DFT results

r²SCAN molecular dynamics gives a recoiling Sb atom in GaSb (space group F-43m) (bonded to 4 Ga, 144-atom cell at 0 K, kicked along [0.32 -0.48 1], 26° from pointing at a bonded neighbour, on a line that passes 1.2 Å from the Ga atom 2.4 Å ahead, one trajectory after a recoil of 11.9 eV) a t(E$_{pot}$,max) of 178.7 fs, a displacement of the primary knock-on atom from its lattice site at maximum potential energy of 2.50 angstrom, a minimum Ga–Ga pair separation r$_{min}$ attained in the simulation box of 2.56 angstrom, a shortest Ga-Sb interatomic distance in the supercell during the trajectory of 2.01 angstrom and a minimum Sb–Sb pair separation r$_{min}$ attained in the simulation box of 2.71 angstrom.

r²SCAN molecular dynamics gives a recoiling N atom in Si2N2O (sinoite structure, axes c < b < a, bonded to 3 Si, 200-atom cell at 0 K, kicked about 3° off the line of one of its bonds, towards that neighbour, 3° from pointing at a bonded neighbour, 167° from the c axis, on a line that passes 0.1 Å from the Si atom 1.7 Å ahead, one trajectory after a recoil of 74 eV) a t(E$_{pot}$,max) of 3.7 fs, a displacement of the primary knock-on atom from its lattice site at maximum potential energy of 0.93 angstrom, a minimum N–N pair separation r$_{min}$ attained in the simulation box of 1.39 angstrom, a shortest N-O interatomic distance in the supercell during the trajectory of 1.39 angstrom, a shortest N-Si interatomic distance in the supercell during the trajectory of 0.90 angstrom and a minimum O–O pair separation r$_{min}$ attained in the simulation box of 2.40 angstrom.